Simulation summary

## hydroxylated (0001) surface of wurtzite ZnO with 5.6 bridging OH groups per nm², surface Zn atom (bonded to 3 O, and to O of the adsorbate; 1.2 Å below the adsorbate-free surface's top heavy atom; one of 2 alike) beside intact adsorbed H2O2, coverage 0.92 per nm²
r²SCAN ΔSCF on r²SCAN+rVV10 geometries results
remark: the slab has an unscreened polarization field; the slab's own field lowers the top's lines by roughly 0.2 eV against the substrate's; at best metastable, as a reacted form is lower; a bond of the surface opens
Zn 2p3/2 binding energy shift relative to the substrate peak: 0.13 eV
initial-state Zn 2p3/2 chemical shift referenced to the substrate signal: -0.18 eV